Simulation summary

## 4H-carborundum, N_{i}-Ti_{Si} associate, 4H polytype, charge 0, Cs symmetry, local vibrational mode: the 2nd highest of 2, mostly of atoms other than the defect's N, in a phonon gap
PBEsol at r2SCAN's lattice results
remark: its lab check passed, but had no case like this
ν_harm: 660 cm^-1

## gas-phase protolysis Pt(CH3)3Cp + N2H4 → Pt(NH2NH)(CH3)2Cp + CH4
ωB97X-D3(BJ) results
distance between the newly bonded Pt and N atoms in the first product: 2.01 angstrom
Mayer bond order (MBO) of the newly formed Pt–N bond in the first product: 0.91
Hirshfeld partial charge on the Pt atom of the first product: 0.51 e
distance between the newly bonded H and C atoms in the second product: 1.10 angstrom
Mayer bond order between the newly bonded H and C atoms in the second product: 1.00

## molybdenum (Im-3m), (100) cleavage through a layer of interstitial H, 5.03 H per nm² or 1 per 2 primitive cells of the plane, neutral cell, cut between atomic planes 1.58 Å apart, with H in the crystal before cleaving
r2SCAN results
remark: r2SCAN probably overstates the clean faces' magnetism; estimated from the stress that remains
dilation normal to the plane of the sheet: 0.08 angstrom

## perovskite SrZrO3 supercell of 8 formula units with 2 Sr replaced by Na and 1 O removed, lowest arrangement found, stress-free, space group Pm, pseudocubic axes a ≤ b ≤ c
LDA results
remark: not checked against measurements; includes local shifts around the defects
average a-axis polar displacement of zirconium atoms: 0.029 angstrom
b component of the average Zr polar displacement: 0.017 angstrom
mean polar off-centring of zirconium along the c axis: 0.000 angstrom